Task: estimate the PBE result for orthorhombic ZnGeN2 [Pna2_1] (remark: doubtful: it includes the strain energy of another functional's geometry).
Answer: energy of formation -0.16 eV/atom

Q: What does PBE+U give for RbVI2O8 [P-1]?
A: The energy of formation is -1.48 eV/atom.

Q: What does PET-OMat-S (machine-learned potential) give for GaAlSe3 [C2/m]?
A: The energy of formation is -0.64 eV/atom.

Q: What does BLYP give for a sheet of PtMoS4 (remark: doubtful: it includes the strain energy of another functional's geometry)?
A: The energy of formation is -0.19 eV/atom.